Calculations on the V_S[0] defect (site 1 of 3) in Zn8S3Se5 in R3m (48-atom cell, chemical potentials of the pure elements) with DFT-PBEsol yield an E_form of 3.69 eV.

Calculations on the Ge_P[0] defect in BeGePAs in I2_12_12_1 (64-atom cell, chemical potentials of the pure elements) with DFT (LDA) (remark: doubtful: it includes the strain energy of another functional's geometry) yield an E_form of 1.26 eV.

Calculations on the V_Nb[0] defect (site 1 of 2) in Ta3Nb2TiC6 in P1 (24-atom cell, chemical potentials of the pure elements) with SevenNet-l3i5 (machine-learned potential) yield an E_form of 4.72 eV.

Calculations on a neutral Zr vacancy (site 2 of 3) in Zr8NO3 in C2/m (36-atom cell, from the pure elements) with r2SCAN+D3(BJ)-ATM yield an E_form of 3.21 eV.

With PET-MAD-S 1.6 (machine-learned potential), we obtain for the V_Pd[0] defect (site 3 of 3) in Ba2SrPd4Sn3 in P-4m2 (30-atom cell, chemical potentials of the pure elements) an E_form of 1.04 eV.

Calculations on the Rh_Pd[0] defect in RhPdCuAl in F-43m (32-atom cell, chemical potentials of the pure elements) with N12 yield an E_form of 0.35 eV.

With hybrid DFT (HSE06), we obtain for the Mn_Ag[0] defect in AgMnBr3 in C2/m (30-atom cell, chemical potentials of the pure elements) (remark: doubtful: it includes the strain energy of another functional's geometry) an E_form of 0.39 eV.

Calculations on a neutral Cu vacancy in KCuH2 in C2/m (32-atom cell, from the pure elements) with r2SCAN+D3(BJ)-ATM yield an E_form of 1.33 eV.

With r2SCAN+rVV10, we obtain for the O_i[0] defect in Sr4Zn in I4/mmm (25-atom supercell, Zn-rich conditions) an E_form of -5.51 eV.

With DFT (r2SCAN), we obtain for the Co_Sn[0] defect in Fe2CoSnN in P4/mmm (30-atom cell, chemical potentials of the pure elements) an E_form of -0.40 eV.

Calculations on a neutral Se-on-S antisite (site 1 of 3) in ZrSnS3Se in Cm (36-atom cell, from the pure elements) with HSE06+D3(BJ) (remark: doubtful: it includes the strain energy of another functional's geometry) yield an E_form of 0.28 eV.

With r2SCAN+D3(BJ), we obtain for the v_F[0] defect (site 1 of 2) in BaInVF6 in P3m1 (27-atom cell, chemical potentials of the pure elements) an E_form of 5.29 eV.

With DFT-PBEsol, we obtain for the V_Ta[0] defect in La2Ta2O5Se2 in I4/mmm (33-atom cell, chemical potentials of the pure elements) an E_form of 0.32 eV.

Calculations on the B_i[0] defect in LaIr3Zn2 in P6/mmm (36-atom cell, chemical potentials of the pure elements) with N12 (remark: doubtful: it includes the strain energy of another functional's geometry) yield an E_form of -0.13 eV.

With WC, we obtain for the V_Se[0] defect (site 1 of 3) in Cd3ZnSe3Te in Pm (32-atom cell, chemical potentials of the pure elements) (remark: doubtful: it includes the strain energy of another functional's geometry) an E_form of 3.37 eV.

Calculations on a neutral Ag vacancy (site 2 of 3) in Mg4Ag3In in P4/mmm (64-atom cell, from the pure elements) with DFT-PBEsol yield an E_form of 0.76 eV.

Calculations on the V_N[0] defect (next to 4 Al) in GaAl3N2As2 in P3m1 (32-atom cell, chemical potentials of the pure elements) with DFT-PBEsol yield an E_form of 2.84 eV.

Calculations on a neutral La-on-Sc antisite in La2Sc2Ge2N in I4/mmm (35-atom cell, from the pure elements) with DFT (r2SCAN) yield an E_form of 1.76 eV.

With rMS-RPBEl, we obtain for the Ge_Sn[0] defect (4-fold site) in Sn3Ge2SiN8 in Cm (28-atom cell, chemical potentials of the pure elements) (remark: doubtful: it includes the strain energy of another functional's geometry) an E_form of -0.56 eV.

With DFT (LDA), we obtain for the V_Al[0] defect in ZrRuAl in P31m (27-atom cell, chemical potentials of the pure elements) (remark: doubtful: it includes the strain energy of another functional's geometry) an E_form of 3.10 eV.

Calculations on the V_S[0] defect (site 1 of 5) in Mo3ReS5Se3 in Cm (24-atom cell, chemical potentials of the pure elements) with r2SCAN+rVV10 (remark: doubtful: the cells may differ in a second way, such as a distortion that only some of them made, so their differences needn't come from the stated change) yield an E_form of 3.43 eV.

With SevenNet-l3i5 (machine-learned potential), we obtain for the V_Ru[0] defect in Y2RuNi in Fm-3m (32-atom cell, chemical potentials of the pure elements) an E_form of 0.90 eV.

Calculations on the V_Rb[0] defect in vacancy-ordered double perovskite Rb2TeI6 in P4/mnc (36-atom cell, chemical potentials of the pure elements) with DFT (r2SCAN) yield an E_form of 4.44 eV.

With DFT-PBEsol, we obtain for the Ga_In[0] defect (next to 3 As and 1 P) in In3Ga4PAs6 in P1 (28-atom cell, chemical potentials of the pure elements) an E_form of -0.28 eV.

Calculations on the V_Rh[0] defect in BaRhPt2Ga4 in R-3m (32-atom cell, chemical potentials of the pure elements) with PET-OMAD-S (machine-learned potential) yield an E_form of 0.74 eV.

Calculations on the Co_Ta[0] defect in TaCoSi in Pnma (24-atom cell, chemical potentials of the pure elements) with vdW-DF (remark: doubtful: it includes the strain energy of another functional's geometry) yield an E_form of 1.45 eV.

With hybrid DFT (HSE06), we obtain for the Zn_Al[0] defect (site 2 of 2) in ZnAl4GeN6 in Cm (36-atom cell, chemical potentials of the pure elements) (remark: doubtful: it includes the strain energy of another functional's geometry) an E_form of 5.12 eV.

With vdW-DF2, we obtain for the Sc_Cr[0] defect (site 2 of 2) in ScVCr2O6 in R3 (40-atom cell, chemical potentials of the pure elements) (remark: doubtful: it includes the strain energy of another functional's geometry) an E_form of -3.23 eV.

Calculations on the V_Mg[0] defect in MgZr3Ti2 in P4/mmm (24-atom cell, chemical potentials of the pure elements) with DFT-PBEsol yield an E_form of 1.76 eV.

Calculations on the V_Ir[0] defect (site 3 of 4) in ZrTa2Ir9 in P4/mmm (24-atom cell, chemical potentials of the pure elements) with hybrid DFT (HSE06) (remark: doubtful: it includes the strain energy of another functional's geometry) yield an E_form of 4.11 eV.

Calculations on a neutral Pd vacancy in ScPdGa5 in P4/mmm (28-atom cell, from the pure elements) with DFT-PBEsol yield an E_form of 1.75 eV.

Calculations on a neutral Au vacancy in BaAu2O2 in I41/amd (30-atom cell, from the pure elements) with DFT (r2SCAN) yield an E_form of 0.88 eV.